Simulation summary

Compound  Symmetry  System  Method  Remark  Result
benzaldehyde adsorbed on bare W(110)  -  coverage 0.88 per nm², intact  r2SCAN+rVV10  -  deformation energy of the surface 0.46 eV; deformation energy of the adsorbate 3.02 eV; interaction energy of the deformed adsorbate and surface -8.33 eV; nonlocal dispersion term of the adsorption energy -0.88 eV
Al self-adatom on Al(111) with 25 at.% Co in the outermost layer  -  -  transition-state theory on PBEsol  not checked against measurements; the search for paths was incomplete; a lower route may have been missed; the adatom is partly embedded, or the surface buckles under it; probably depends on the cell's size; the clean slab's structure differs between functionals; the added element's arrangement is assumed  rate per path of hopping in the second easiest direction (25 °C) 1e-13 s⁻¹; rate per path of hopping in the second easiest direction (100 °C) 1.6e-08 s⁻¹; rate per path of hopping in the second easiest direction (250 °C) 0.013 s⁻¹; rate per path of hopping in the second easiest direction (400 °C) 25 s⁻¹
Zr<sub>2</sub>Au  I4/mmm, No. 139  r2SCAN structure  DFT-HSE06  the lattice has imaginary phonons at 295 K in one or more functionals  ballistic conductance per area (across the (001) plane) 0.312 ×10¹⁵ S/m²; ballistic conductance per area (across the (100) plane) 0.384 ×10¹⁵ S/m²; ballistic conductance per area (across the (110) plane) 0.383 ×10¹⁵ S/m²; ballistic conductance per area (across the (101) plane) 0.379 ×10¹⁵ S/m²; ballistic conductance per area (across the (111) plane) 0.380 ×10¹⁵ S/m²
elementary step Al(CH<sub>3</sub>)<sub>3</sub>F* + * → Al(CH<sub>3</sub>)<sub>2</sub>F* + CH<sub>3</sub>* on Rh(111)  -  -  rev-vdW-DF2  this method puts whole depositions too far uphill; a bond is so stretched that an adsorbate may be little more than its pieces; a pose with a barely broken bond is lower  reaction energy (each species adsorbed separately) -1.49 eV
low-density a-InGaZnO<sub>4</sub> (ρ = 4.75 g/cm³)  -  O atom (neighbours Ga at 1.94 Å (which has 4 O), Zn at 2.00 Å (4 O), In at 2.17 Å (5 O), In at 2.25 Å (5 O); 1.8 Å from the defect) at an O vacancy (charge +2; the missing O was bonded to 2 In and 1 Ga; nearest metals Ga at 1.7 Å, In at 2.5 Å, In at 2.7 Å, Zn at 3.1 Å and In at 3.4 Å)  LAK ΔSCF on r2SCAN geometries  not checked against measurements; a learned potential made the glass; without the cell's charged background, about 0.2 eV higher per unit of positive charge  core-level O 1s binding-energy shift (relative to its element's mean in the defect-free film) 0.70 eV
BC adsorbed on Si-terminated C54-TiSi2(111)  -  -  rev-vdW-DF2  -  shortest bond from adsorbate B to surface Si 2.16 Å; shortest bond from adsorbate B to surface Ti 2.29 Å; shortest bond from adsorbate C to surface Si 1.89 Å; shortest bond from adsorbate C to surface Ti 2.28 Å; B-C bond length within the adsorbate 1.54 Å
pyrrolidine adsorbed on α-cristobalite SiO2(101) with 4.9 single silanols per nm²  -  coverage 0.61 per nm², intact  HSE06-D3//r2SCAN+rVV10  the same calculation in r2SCAN+rVV10 missed its lab check  adsorption energy (negative if bound) -0.99 eV
the gas-phase ion-pair formation e⁻ + RuF2(CO)2 → RuF(CO)2⁺ + F⁻ + e⁻  -  -  r2SCAN-D4//ωB97X-D3(BJ)  not checked against measurements; a ground state's spin is unsure  thermochemical threshold energy at 0 K 9.46 eV
the reaction Al(CH3CH(CH2)CH3)(Me-amd)* → Al(CH3CH(CH2)CH3)* + Me-amd* on Al/Rh-terminated RhAl(110)  -  Me-amd: N,N'-dimethylacetamidinate  optB88-vdW//rev-vdW-DF2  the same calculation in rev-vdW-DF2 missed its lab check; DFT didn't follow the whole path  activation barrier from the adsorbed reactant 0.55 eV
the reaction MoCl* → Mo* + Cl* on Si-terminated tetragonal MoSi2(112) precovered with 7.3 Si per nm²  -  1.24 nm² cell  harmonic transition-state theory on optB88-vdW//rev-vdW-DF2  the same calculation in rev-vdW-DF2 missed its lab check on clean surfaces' barriers; the surface itself rearranges; the layer rearranges into a lower form than its reference; the saddle has no imaginary mode on a rigid slab; the layer rearranges into a higher form than its reference, and a lower one may exist; the search may have missed a lower arrangement of the layer; the products may have a lower form, or attract  log10 of the backward rate constant in s⁻¹ (300 °C, per site at unit coverages) 11.8
KHg2  Imma  r2SCAN structure, axes a < b < c  DFT-HSE06  -  product ρλ of resistivity and mean free path (constant mean free path, along a) 17.6 ×10⁻¹⁶ Ω m²; product ρλ of resistivity and mean free path (constant mean free path, along b) 15.6 ×10⁻¹⁶ Ω m²; product ρλ of resistivity and mean free path (constant mean free path, along c) 22.1 ×10⁻¹⁶ Ω m²; product ρλ of resistivity and mean free path (constant mean free path, from the conductivity's mean over directions) 18.1 ×10⁻¹⁶ Ω m²
bare Mo(110)  -  one impact of a neutral 15 eV Ar atom, incident along the normal, aimed at a point 0.1 Å from the highest Mo atom, on a line that passes 0.10 Å from Mo at the top and 1.47 Å from Mo 2.1 Å below the top, slab at 0 K, at the moment of the greatest force on the projectile  r2SCAN molecular dynamics  one trajectory, not a mean  force on the projectile 42.1 eV/Å; distance from the projectile to the nearest Mo atom 1.65 Å; depth of the projectile (below the host's highest atom, negative above it) -1.57 Å; kinetic energy of the projectile 1.25 eV
amorphous Al<sub>2</sub>O<sub>3</sub> surface with an OH density of 7.2 nm⁻²  -  tetrakis(dimethylamido)hafnium adsorbed on a full inhibitor layer of (dimethylamino)trimethylsilane (bound by SiMe3(NMe2) + H* → SiC3H9* + C2H7N; 2.7 per nm²), less one molecule per cell,, 1.11 nm² cell  r2SCAN+rVV10  one patch of a glass that a learned potential made; the slab has a lower form  shortest distance from the molecule's H to the surface's Al 2.65 Å; height of the precursor's Hf above the undisturbed layer's top heavy atom 0.4 Å; net Bader charge of the adsorbed molecule 0.02 e
the gas-phase ligand exchange TaF5 + Si2H6 → TaHF4 + SiH3SiH2F  -  -  r2SCAN-D4//ωB97X-D3(BJ)  not checked against measurements  activation enthalpy at 298 K (from separated reactants, singlet path) 67.0 kJ/mol
a-Al<sub>2</sub>O<sub>3</sub>/a-In<sub>3</sub>GaZn<sub>2</sub>O<sub>8</sub> stack  -  Zn atom (bonded to 3 O at 1.94 to 2.00 Å and 1 In at 2.75 Å; 2.1 Å from the defect's centre; 1.5 Å into the amorphous In3GaZn2O8 from the interface) at an O vacancy with added 2 H (charge +2; 2.0 Å into the amorphous In3GaZn2O8 from the interface) in a stack  PBEsol ΔSCF on HSE06 geometries  atoms' shifts narrowly missed their lab check; one small model of the interface; includes a wider rearrangement of the stack; the passivant doesn't stay bonded at the defect  core-level Zn 2p binding-energy shift (relative to the mean line inside the amorphous In3GaZn2O8 without the defect) 0.58 eV; initial-state part of the Zn 2p shift (relative to the mean line inside the amorphous In3GaZn2O8 without the defect) 0.92 eV; final-state (screening) part of the Zn 2p shift (relative to the mean line inside the amorphous In3GaZn2O8 without the defect) -0.34 eV
aqueous equilibrium [Zr(OH)2(H2O)6]²⁺ + NO3⁻ + H⁺ ⇌ [Zr(NO3)(OH)(H2O)5]²⁺ + 2 H2O  -  ligand, in any protonation state: nitrate  r2SCAN-D4/SMD//B3LYP-D4 with no outer waters and a literature proton hydration energy  not checked against measurements, and ωB97M-V/SMD's mean absolute error on binding constants is 8.1 log units  log10 of the equilibrium constant at 25 °C 3.5
dual cation-doped m-Hf<sub>0.5</sub>Zr<sub>0.5</sub>O<sub>2</sub> (P21/c) with Y on 6.25% and Ti on 3.12% of cation sites and charge-compensating vacancies on 1.56% of O sites  -  stress-free, one quasi-random Zr15Hf14Y2TiO63 cell  DFT-HSE06  not checked against measurements  theoretical band gap (counting any defect levels) 4.4 eV
clean Ag(111)  -  etch step NF3(g) → F (on 3 Ag) + NF2 (near the surface, with no covalent bond to it) (NF3 breaking its N-F bond), 1.15 nm² cell  rev-vdW-DF2//r2SCAN+rVV10  not checked against measurements  adsorption energy before reaction (negative if bound) -0.11 eV
HfZrO<sub>4</sub>  P2<sub>1</sub>, No. 4  La at the Zr position (La<sub>Zr</sub>), an ordered alloy  DD-RSH-CAM  this method missed its lab check on levels  emission width at 300 K (electron capture at charge 0) 0.85 eV
amorphous indium gallium oxide (In:Ga = 1:1 in atomic ratio) with interstitial hydrogen  -  180-atom sample no. 2  HSE06 (relaxed in HSE06)  a learned potential made the glass; not checked against measurements; the RPA puts such levels lower in energy  transition level below conduction band (+1/-1, between each charge's most stable site, counting only the hydride at -1) -1.00 eV; transition level below conduction band (+1/-1, between each charge's most stable site) -0.82 eV
the Os vacancy on Al-terminated CsCl-type OsAl(111)  -  ideal cut, lowest-energy termination  DFT-PBEsol  not checked against measurements; may depend on the cell's size; this ideal face wouldn't be stable in equilibrium  effective formation energy (against the bulk, stoichiometric crystal at 300 °C) -0.71 eV
TaN  P-6m2, No. 187  interstitial He diffusion, at the highest saddle for diffusion in three dimensions, He next to 2 Ta and 3 N  DFT-r2SCAN  rough, from a coarse k-mesh  relaxation volume 7.9 Å³
Si(100)-(2×1):H with one H on each dimer atom  -  etch step (*Si)2(*SiH)GeH + H(g) → (*Si)(*SiH)GeH2 + *Si• (H• breaking the Ge-Si back bond, from the Ge side; Ge in place of the reacting Si atom), 1.18 nm² cell  HSE06-D3(BJ)//r2SCAN+rVV10 with a ωB97M-V cluster correction  not checked against measurements  reaction energy (from the separated reactants to the product) -0.79 eV
the gas-phase dissociation Mo(CO)(NO) → Mo(CO) + NO  -  -  ωB97M-V//ωB97X-D3(BJ)  not checked against measurements; unsure, as CCSD(T) disagrees; a ground state's spin is unsure  bond dissociation energy at 0 K 2.56 eV
Al substituting for Ni at the (101) twin boundary in MnP-type NiSi  -  substituting on the most open Ni site, one solute atom per 1.01 nm²  DFT-r2SCAN  not checked against measurements; the solute relaxes over 1 Å off that site  segregation energy from a substitutional site in bulk NiSi (negative if bound) -1.74 eV
T-phase (P42/nmc) HfO<sub>2</sub> (100) film with 6 layers of metal ions and vacuum on both sides  -  indexed on a 3.6 × 3.6 × 5.2 Å cell, bare  HSE06 on r2SCAN+rVV10 geometries  not checked against measurements; the film left that phase as it relaxed, and what it became depends on the search  excess energy per surface area (mean of both faces, relative to the crystal) 1.151 J/m²; energy relative to the bulk monoclinic (P21/c) phase 595.2 meV per cation; magnitude of the difference between its faces' vacuum levels 0.00 eV
the reaction Al(CH3)2(Cp)* → Al(CH3)2* + (Cp)* on Al-terminated γ-TiAl(110)  -  -  r2SCAN+rVV10//rev-vdW-DF2  this method puts whole depositions too far uphill; the slab's lower magnetic state isn't used  reaction energy (each species adsorbed separately) 0.07 eV
Ba3CrN3  P63/m  r2SCAN structure  r2SCAN + SOC + Boltzmann transport with a constant mean free path  the same calculation in r2SCAN missed its lab check; the structure isn't fully relaxed; a component's sign depends on the scattering that is assumed; so anisotropic that a polycrystal's value can lie far from the mean; numerically unsure, as it hardly conducts in one direction  ordinary weak-field Hall coefficient at 295 K (negative if electron-like) (field along a) -6.33 ×10⁻¹⁰ m³/C; ordinary weak-field Hall coefficient at 295 K (negative if electron-like) (field along c) 437 ×10⁻¹⁰ m³/C; ordinary weak-field Hall coefficient at 295 K (negative if electron-like) (averaged over directions) 141 ×10⁻¹⁰ m³/C
SO<sub>2</sub>⁻ formation by electron attachment to gas-phase SO<sub>2</sub>Br with loss of a neutral bromine atom  -  -  CCSD(T)//ωB97X-D3(BJ)  not checked against measurements  thermochemical threshold energy at 0 K -1.21 eV
GaN  -  As-As pair (As<sub>N</sub>–As<sub>N</sub>), in its lowest form at each charge  DFT-HSE06  not checked against measurements  change in formation energy at a hydrostatic volume change of -1.5% (charge +2, Fermi level at the valence band top) 607 meV; change in formation energy at a hydrostatic volume change of +1.5% (charge +2, Fermi level at the valence band top) -592 meV; change in formation energy at -2% biaxial strain in the (001) plane (charge +2, Fermi level at the valence band top) 1041 meV; change in formation energy at +2% biaxial strain in the (001) plane (charge +2, Fermi level at the valence band top) -762 meV; change in formation energy at -1% strain under uniaxial stress along [100] in the most favourable orientation (charge +2, Fermi level at the valence band top) 80 meV; change in formation energy at +1% strain under uniaxial stress along [100] in the most favourable orientation (charge +2, Fermi level at the valence band top) -188 meV
the reaction CH3NH2* → CH2NH2* + H* on Ru(0001)  -  -  rev-vdW-DF2  not checked against measurements  reaction energy (each species adsorbed separately) -0.22 eV
gas-phase ion-pair formation e⁻ + SiH2(NCMe) → SiH2⁻ + MeCN⁺ + e⁻  -  NCMe: acetonitrile  PBE0-D3(BJ)//ωB97X-D3(BJ)  not checked against measurements  thermochemical threshold energy at 0 K 11.62 eV